Computed values

Formula, Space group, System, Functional, Remark, Result, measured
NbGeAs, P4/nmm, "(100) surface plane, t_film = 10.7 Å", DFT-PBEsol, -, density of electronic states g(E) within roughly 0.2 eV on either side of the Fermi level 0.556 states/eV per atom, -
La3Bi2Te, P-3m1, "(11-20) surface plane, t_film = 4.6 Å", DFT-r2SCAN, -, surface energy γ 0.79 J/m^2, -
HfInSe2, R3m, "(11-20) surface plane, t_film = 5.4 Å", DFT-HSE06, -, calculated band gap 0.00 eV, -
Hf4InGaN2, P-6m2, "(11-20) surface plane, t_film = 6.4 Å", DFT-r2SCAN, -, work function Φ 3.38 eV, -
MgAgZn2, I-4m2, "Ag_Mg (q = 0) center, simulation box of 32 atoms", HSE12, -, density of electronic states g(E) within roughly 0.4 eV on either side of the Fermi level 0.185 states/eV per atom, -
LiBa2AgP2, P-6m2, "(11-20) surface, 8.9 Å film", DFT-r2SCAN, -, ionization energy 3.13 eV, -
Si3C2Ge, Pmn21, -, GFN1-xTB (tight binding), -, density of electronic states g(E) within roughly 0.4 eV on either side of the Fermi level 0.123 states/eV per atom, -
LaRhPdGa2, P4/nmm, "(100) surface plane, t_film = 6.5 Å", DFT-HSE06, -, calculated band gap 0.00 eV, -
InAlS2, Ima2, "(010) surface plane, t_film = 4.5 Å", DFT-PBEsol, -, electron affinity (EA) 3.66 eV, -
Hf3WAl8, R3m, "Pb_Al center (site 2 of 4), 1 of 32 replaced", optB88-vdW, -, density of electronic states g(E) within roughly 0.4 eV on either side of the Fermi level 0.502 states/eV per atom, -
SnGeO4, C2/m, "(001) surface plane, t_film = 22.3 Å", HSE12, -, calculated band gap 4.59 eV, -
InGa4AlSb6, Cm, "Ga_Sb (q = 0) center (site 3 of 4), 36-atom cell, μi = μi(pure element)", r²SCAN+SOC, doubtful: it includes the strain energy of another functional's geometry, energy of formation 1.35 eV, -
Zn6Se5Te, P31m, -, DFT-HSE06, -, average volume per atom 24.1 Å^3/atom, -
SiSbS3, R-3, -, SevenNet-l3i5+D3(BJ) (machine-learned potential), -, average volume per atom 22.1 Å^3/atom, -
AlB2P2As, -, "(100) surface slab, roughly 9 angstroms thick, using the ordered phase's crystallographic axes", HISS, -, ionization energy 5.13 eV, -
KGeVCl6, P312, "neutral Cl interstitial, 27-atom cell, from the pure elements", SevenNet-l3i5 (machine-learned potential), -, energy of formation -0.30 eV, -
Sr2CoCuP2, P-6m2, -, DFT-r2SCAN, doubtful, largest atomic spin magnetic moment 1.313 μ_B, -
Ba2CoZnN, P4/mmm, "Ga_Co center, 1 of 6 replaced", DFT-HSE06, -, substitution energy -0.39 eV, -
TaW2MoSe8, P-6m2, -, optB88-vdW, -, density of electronic states g(E) within roughly 0.4 eV on either side of the Fermi level 0.216 states/eV per atom, -
Rb3K3Cd6AsP5, P31m, -, DFT-HSE06, -, theoretical density 3.971 g/cm^3; average nearest-neighbor distance 2.912 angstrom; a-axis length 7.684 angstrom; unit-cell edge length c 10.45 angstrom; mean P–neighbor distance (3 nearest neighbors) 2.549 angstrom; mean As–neighbor distance (3 nearest neighbors) 2.622 angstrom, -
Gd2S3-type Y2O3, Pnma, "(001) surface plane, t_film = 19.2 Å", WC, -, electron affinity (EA) 1.17 eV, Y2O3 (Ia-3): electron affinity = 1.84 eV
Rb2ZrCl4Br2, C2/m, "(010) surface plane, t_film = 10.9 Å", DFT-HSE06, -, average nearest-neighbor distance 2.718 angstrom; height difference between the highest and lowest nuclei in the film 10.79 angstrom; shortest interatomic distance d_min 2.429 angstrom, -
BaIrGa2, R-3m, "(11-20) surface plane, t_film = 4.3 Å", DFT-PBEsol, -, surface energy γ 0.88 J/m^2, -
Sr3Ni, P6322, -, SevenNet-l3i5 (machine-learned potential), -, Voigt–Reuss–Hill shear modulus 6.81 GPa; Young's modulus (Voigt–Reuss–Hill average) 18.07 GPa; elastic constant C11 24.70 GPa; elastic constant C12 12.77 GPa; elastic constant C13 13.10 GPa; elastic constant C33 29.30 GPa, -